Computed values

DFT (r2SCAN) run on Hg3Zn5S5Se3 (space group P3m1), neutral Hg vacancy (site 3 of 3), 48-atom cell finished: average nearest-neighbor outward relaxation at the defect site = -0.359 angstrom, largest displacement of a host atom = 0.414 angstrom
r2SCAN+D3(BJ) run on Mg3SnSe4 (space group I-42m) finished: ΔEf = -1.08 eV/atom
HSEsol run on (11-20) V2AlN surface (space group P6_3/mmc, #194), 7.1 Å film finished: DOS within ~0.2 eV of EF = 0.468 states/eV per atom
PBEsol+DMFT run on (10-10) CoPt5 surface (space group P-62m, #189), 4.1 Å film finished: maximum long-time d-shell magnetic moment in the paramagnetic phase = 1.883 μB, largest instantaneous d-electron local moment = 2.015 μB
DFT (r2SCAN) run on Sc2ZrAl5 (space group I4/mmm), (100) surface, 4.1 Å film finished: surface formation energy = 1.47 J/m²
DFT (r2SCAN) run on HfTi2C2N (space group I4mm), neutral C vacancy (next to 4 Hf and 2 Ti), 30-atom cell finished: DOS within ~0.4 eV of EF = 0.262 states/eV per atom
hybrid DFT (HSE06) run on HgTl4S2 (space group P-1), (100) surface, 11.6 Å film finished: E_vac − E_VBM = 4.63 eV
DFT (PBEsol) run on NbIr2 (space group I41/amd), (001) surface, 6.0 Å film finished: DOS within ~0.2 eV of EF = 1.056 states/eV per atom